First-principles data

| Formula | Symmetry | Case | Method | Result |
|---|---|---|---|---|
| Mn2AlO6 | P-31m | (10-10) surface, 16.3 Å film | r²SCAN+rVV10 | total magnetic moment per atom 0.56 Bohr magnetons per atom |
| orthorhombic Pt<sub>4</sub>Pd<sub>3</sub> intermetallic | Immm | (010) surface plane, film thickness 7.8 Å | DFT-PBEsol | N(E) within ~0.2 eV of E<sub>F</sub> 1.799 states/eV per atom |